Calculated properties

- ordered Cd₀.₅Zn₀.₅S (R3m, No. 160), -3% biaxial strain in the (0001) plane: optB88-vdW E_strained − E_unstrained 13.06 meV atom⁻¹, average in-plane stress (σ_xx + σ_yy)/2 (tensile > 0) -3.248 GPa
- PbBi₂Se₄, atomically thin sheet, +1% uniaxial strain in its plane, at right angles to a shortest lattice vector: DFT (PBEsol) E_strained − E_unstrained 0.474 meV atom⁻¹, uniaxial stress (tension positive) 0.798 N/m
- ordered SrHf₀.₅Zr₀.₅N₂ (C2/m, No. 12), +1.5% uniaxial strain along [100]: vdW-DF-C09 E_strained − E_unstrained 3.210 meV atom⁻¹, uniaxial stress (tension positive) 4.832 GPa
- ordered InTe₀.₅Se₀.₂₅S₀.₂₅ (P3m1, No. 156), +3% biaxial strain in the (0001) plane: PBE+D3(BJ) E_strained − E_unstrained 10.49 meV atom⁻¹, average in-plane stress (σ_xx + σ_yy)/2 (tensile > 0) 1.716 GPa
- CoPt2NiSi4 (Pm), -3% biaxial strain in the (010) plane, other dimensions held: MACE-MPA-0 (machine-learned potential) E_strained − E_unstrained 34.87 meV atom⁻¹, average in-plane stress (σ_xx + σ_yy)/2 (tensile > 0) -15.05 GPa
- GeScSb₃S₇ (P3m1, No. 156), -1% uniaxial strain along [0001]: DFT (PBEsol) (remark: doubtful: it includes the strain energy of another functional's geometry) E_strained − E_unstrained -1.003 meV atom⁻¹
- double perovskite Sr₂MgMoO₆ (I4/m, No. 87), -2.4% uniaxial strain along [100]: r2SCAN+D3(BJ) E_strained − E_unstrained 4.934 meV atom⁻¹, uniaxial stress (tension positive) -5.479 GPa
- PtNiSi2 (Pmc21), +3.6% uniaxial strain along [010]: CHGNet 0.3.0 (machine-learned potential) E_strained − E_unstrained 1.777 meV atom⁻¹, uniaxial stress (tension positive) 1.196 GPa
- ordered GaAs₀.₅Sb₀.₅ (Pmm2, No. 25), +2.4% biaxial strain in the (100) plane: MACE-MPA-0 (machine-learned potential) E_strained − E_unstrained 9.860 meV atom⁻¹, average in-plane stress (σ_xx + σ_yy)/2 (tensile > 0) 2.399 GPa
- Mg3Au (P63/mmc), +0.8% biaxial strain in the (0001) plane: SevenNet-l3i5 (machine-learned potential) E_strained − E_unstrained 0.910 meV atom⁻¹, average in-plane stress (σ_xx + σ_yy)/2 (tensile > 0) 0.872 GPa
- Zr3N2O3 (Cmcm), +1% uniaxial strain along [001], other dimensions held: DFT (PBEsol) E_strained − E_unstrained 1.260 meV atom⁻¹, uniaxial stress (tension positive) 3.007 GPa
- antifluorite Na₂Se, +1% uniaxial strain along [001]: DFT (PBE) E_strained − E_unstrained 0.144 meV atom⁻¹, uniaxial stress (tension positive) 0.380 GPa
- Sr₂TiSnO₆ (I4/m, No. 87), -2.4% biaxial strain in the (001) plane: optB88-vdW E_strained − E_unstrained 13.19 meV atom⁻¹, average in-plane stress (σ_xx + σ_yy)/2 (tensile > 0) -6.992 GPa
- SnSiC2 (P-4m2), +2.4% biaxial strain in the (001) plane: DFT (PBE) E_strained − E_unstrained 13.40 meV atom⁻¹, average in-plane stress (σ_xx + σ_yy)/2 (tensile > 0) 6.641 GPa
- ordered Ge₀.₅Si₀.₅O₂ (P2₁/c, No. 14), +2% uniaxial strain along [001]: PET-OMAD-S+D3(BJ) (machine-learned potential) E_strained − E_unstrained 3.351 meV atom⁻¹, uniaxial stress (tension positive) 6.391 GPa
- perovskite KNiF₃, +1.6% biaxial strain in the (001) plane, other dimensions held: DFT (PBEsol) (remark: doubtful) E_strained − E_unstrained 3.119 meV atom⁻¹, average in-plane stress (σ_xx + σ_yy)/2 (tensile > 0) 3.196 GPa
- Co₂Cu (P3̄m1, No. 164), +2% biaxial strain in the (0001) plane, other dimensions held: DFT (PBEsol) (remark: doubtful) E_strained − E_unstrained 12.45 meV atom⁻¹
- HfZrNbN₃ (I4mm, No. 107), +2% biaxial strain in the (110) plane: DFT (PBEsol) E_strained − E_unstrained 17.28 meV atom⁻¹, average in-plane stress (σ_xx + σ_yy)/2 (tensile > 0) 11.98 GPa
- TiNbN2 (P4/mmm), +1% uniaxial strain along [110], other dimensions held: PET-MAD-S 1.6 (machine-learned potential) E_strained − E_unstrained 1.657 meV atom⁻¹, uniaxial stress (tension positive) 5.126 GPa
- WMo3Te8 (Pmm2), -1% uniaxial strain along [001]: rev-vdW-DF2 E_strained − E_unstrained 0.991 meV atom⁻¹, uniaxial stress (tension positive) -1.214 GPa
- ordered In₀.₄Ga₀.₆Sb (I4̄m2, No. 119), +2.4% biaxial strain in the (001) plane, other dimensions held: PET-OMat-S+D3(BJ) (machine-learned potential) E_strained − E_unstrained 10.46 meV atom⁻¹, average in-plane stress (σ_xx + σ_yy)/2 (tensile > 0) 2.133 GPa
- In₂GeSiO₇ (Cm, No. 8), +3% biaxial strain in the (001) plane, other dimensions held: DFT (PBE) E_strained − E_unstrained 18.92 meV atom⁻¹, average in-plane stress (σ_xx + σ_yy)/2 (tensile > 0) 7.808 GPa
- BN (F-43m), -1% biaxial strain in the (001) plane: MACE-MPA-0 (machine-learned potential) E_strained − E_unstrained 2.809 meV atom⁻¹, average in-plane stress (σ_xx + σ_yy)/2 (tensile > 0) -7.460 GPa
- ordered Sn₁.₅Ge₀.₅SiN₄ (Pm, No. 6), -1.2% biaxial strain in the (001) plane: PET-MAD-S 1.6 (machine-learned potential) E_strained − E_unstrained 2.250 meV atom⁻¹, average in-plane stress (σ_xx + σ_yy)/2 (tensile > 0) -2.269 GPa